DFT results

Calculations on YZrSe2 in R-3m with r2SCAN meta-GGA yield a volume per atom of 22.2 Å³/atom.
With r²SCAN+rVV10, we obtain for BiAs in Fm-3m a volume per atom of 26.5 Å³/atom.